First-principles data

PBEsol on HSE06 geometries predicts that a Sc-on-In substitution in cubic indium oxide (charge +1, spin 1/2, on the In site with 6 O at a mean 2.19 Å, about C1 symmetry, nucleus: In with 6 O at 2.13 to 2.30 Å, 4.87 Å from the atom with the most spin) (remark: the isotropic part lacks core polarization) has an isotropic hyperfine coupling constant a_iso for ¹¹⁵In of -64.2 MHz and a b(¹¹⁵In) (A∥ = a + 2b) of 2.24 MHz.